Calculated properties

We ran r²SCAN+rVV10 on W(CO)6 on non-crystalline Al2O3 with 7.2 F per nm² (intact molecule, surface coverage 0.90 nm^-2) (remark: one small patch, and a learned potential made the glass; the surface is metastable, as it has a lower form) and found that its shortest adsorbate–surface O–Al distance is 2.05 angstrom, its maximum adsorption-induced W–C bond length change is -0.062 angstrom and its maximum adsorption-induced C–O bond length change is 0.028 angstrom.